DFT results

Q: What does r²SCAN give for the (001) surface plane of ThPdGa5 (space group P4/mmm)?
A: The surface formation energy is 1.03 J m-2.

Q: What does r²SCAN give for the (112) surface plane of Fe11Ru5 (space group P4/mmm)?
A: The surface formation energy is 2.72 J m-2.

Task: estimate the r²SCAN result for the (101) surface plane of NdAsTe (space group Pnma).
Answer: surface formation energy 0.68 J m-2

Task: estimate the r²SCAN result for the (10-10) surface plane of LaCo3Ga2 (space group P6/mmm).
Answer: surface formation energy 1.47 J m-2

Task: estimate the r²SCAN result for the (113) surface plane of LaPdCd2 (space group Cmcm).
Answer: surface formation energy 1.04 J m-2

Q: What does r²SCAN give for the (001) surface of Li2Cd2O3 (space group C2/m)?
A: The surface formation energy is 0.63 J m-2.

Task: estimate the r²SCAN result for the (21-30) surface of PrPt5 (space group P6/mmm).
Answer: surface formation energy 1.77 J m-2

Task: estimate the GGA-PBEsol result for the (110) surface plane of Ti3AuN (space group Pm-3m).
Answer: surface formation energy 2.58 J m-2

Q: What does r²SCAN give for the (11-20) surface of La2Rh3Cu (space group R-3m)?
A: The surface formation energy is 1.33 J m-2.

Task: estimate the r²SCAN result for the (210) surface plane of OsS2 (osmium(IV) sulfide) (space group Pnnm) (remark: may be polar).
Answer: surface formation energy 1.62 J m-2

Task: estimate the r2SCAN+rVV10 result for the (001) surface plane of Tl2SnTe3 (space group Pnma) (remark: perhaps lowered by a distortion).
Answer: surface formation energy 0.30 J m-2

Task: estimate the r2SCAN+D4 result for the (0001) surface plane of hcp thulium (space group P63/mmc).
Answer: surface formation energy 1.28 J m-2